HSE06 gives (NH4)2ReI6 in P4/mnc a calculated least direct gap of 2.20 eV.
HSE06 gives Ho4B6O15 in C2/c (remark: 4f levels left out) a calculated least direct gap of 7.44 eV.
HSE06 gives monoclinic BaAg$_2$SiTe$_3$Se in Cm, #8 a calculated least direct gap of 0.95 eV, a calculated band gap with spin-orbit coupling of 0.96 eV and a calculated least direct gap with spin-orbit coupling of 0.96 eV.
HSE06 predicts that cubic Cs$_2$Ni$_2$Mo$_3$O$_{12}$ in P2$_1$3, #198 has a calculated least direct gap of 5.11 eV.
HSE06 predicts that monoclinic Na$_3$Zn$_2$RuO$_6$ in C2/m, #12 has a calculated least direct gap of 2.51 eV.
r2SCAN predicts that monoclinic Ac$_2$N$_2$Te in C2/c, #15 has a calculated least direct gap of 1.29 eV and a calculated band gap with spin-orbit coupling of 0.94 eV.
HSE06 predicts that trigonal LiTlPaCl$_6$ in P$\bar{3}$1c, #163 has a calculated least direct gap of 3.40 eV.
HSE06 predicts that monoclinic KHoW$_2$O$_8$ (remark: 4f levels left out) has a calculated least direct gap of 5.17 eV, a calculated band gap with spin-orbit coupling of 5.10 eV and a calculated least direct gap with spin-orbit coupling of 5.12 eV.
HSE06 gives monoclinic NdMoReO$_8$ in P2$_1$/c, #14 (remark: 4f levels left out) a calculated least direct gap of 4.96 eV, a calculated band gap with spin-orbit coupling of 4.87 eV and a calculated least direct gap with spin-orbit coupling of 4.88 eV.
HSE06 gives Sr3Fe3SbSi2O14 in P321 a calculated least direct gap of 4.33 eV and a calculated band gap with spin-orbit coupling of 4.04 eV.
HSE06 predicts that monoclinic In$_2$Ti$_3$S$_8$ in C2/m, #12 has a calculated least direct gap of 1.00 eV.
GW (G0W0 from r2SCAN) predicts that petedunnite (CaZnSi2O6) in C2/c has a calculated least direct gap of 7.57 eV, a quasiparticle weight at valence top of 0.80, a quasiparticle weight at conduction bottom of 0.86, a calculated band gap with spin-orbit coupling of 7.35 eV and a calculated least direct gap with spin-orbit coupling of 7.57 eV.
HSE06 gives orthorhombic Ca$_3$BCNCl$_2$ in Pnma, #62 a calculated least direct gap of 3.08 eV and a calculated band gap with spin-orbit coupling of 3.08 eV.
r2SCAN+rVV10 gives monoclinic KTl$_2$LaCl$_6$ in P2$_1$/c, #14 a calculated least direct gap of 4.43 eV and a calculated band gap with spin-orbit coupling of 4.16 eV.
r2SCAN+U gives monoclinic BaV$_2$(P$_2$O$_7$)$_2$ in C2/c, #15 a calculated least direct gap of 1.52 eV.
HSE06 gives orthorhombic C$_5$H$_3$Br$_2$N in Pnma, #62 a calculated least direct gap of 4.64 eV and a calculated band gap with spin-orbit coupling of 4.52 eV.